Computed values

Al₅Ag₂ (space group C2/m, #12), on the lattice of Co2Al5 / r2SCAN / e-ph coupling constant 0.305 / electron mean free path at 300 K 17.63 nm
AlCu₂Ag (space group Ama2, #40), on the lattice of AgCu2Sn / r2SCAN / e-ph coupling constant 0.661 / electron mean free path at 300 K 7.426 nm
Ti3Nb3Ir2 (space group Pmm2) / r2SCAN / e-ph coupling constant 0.482 / electron mean free path at 300 K 3.520 nm
Al₂Mg₆N (space group Fm3̄m, #225), on the lattice of Mg6Ga2N / r2SCAN / e-ph coupling constant 0.333 / electron mean free path at 300 K 11.60 nm
TaAl (space group P21/m) / r2SCAN / e-ph coupling constant 0.466 / electron mean free path at 300 K 6.711 nm
C54 titanium disilicide, +1.2% uniaxial strain along [001] / r2SCAN / e-ph coupling constant 0.301 / electron mean free path at 300 K 11.59 nm
Ti3Si (space group Pmmn) / PBEsol / e-ph coupling constant 0.400 / electron mean free path at 300 K 3.275 nm
PtSr₂P (space group Amm2, #38) / r2SCAN / e-ph coupling constant 0.704 / electron mean free path at 300 K 2.802 nm
PdZr₃ (space group Pm3̄n, #223) / PBEsol (remark: doubtful) / e-ph coupling constant 1.189 / electron mean free path at 300 K 1.495 nm
HfZrTi2N2 (space group Pm) / r2SCAN / e-ph coupling constant 0.476 / electron mean free path at 300 K 4.430 nm
NbRu7 (space group Cmm2) / r2SCAN / e-ph coupling constant 0.600 / electron mean free path at 300 K 4.360 nm
GaLi₃ (space group Fm3̄m, #225) / PBEsol (remark: doubtful: two programs disagree under PBEsol) / e-ph coupling constant 0.592
Ta₂ZrNbSi₂ (space group Fmm2, #42), on the lattice of HfZrTa2Si2 / PBEsol / e-ph coupling constant 0.459 / electron mean free path at 300 K 4.042 nm
ordered NbW₀.₅Mo₁.₅ (space group Cmm2, #35) / r2SCAN / e-ph coupling constant 0.318 / electron mean free path at 300 K 12.47 nm
AlAg₂Li (space group Fm3̄m, #225) / r2SCAN / e-ph coupling constant 0.300 / electron mean free path at 300 K 18.93 nm
W₆TaTi (space group Amm2, #38) / r2SCAN / e-ph coupling constant 0.236 / electron mean free path at 300 K 16.04 nm